DFT results

We ran HISS on Sn on Ga's site near the interface of amorphous Al2O3 on β-Ga2O3(-201) (0.5 Å into the β-Ga2O3 from interface 1) (remark: one site in one model; the same calculation in HSE06 missed its lab check) and found that its ε(+1/-1) − E_VBM(β-Ga₂O₃) is 5.28 eV.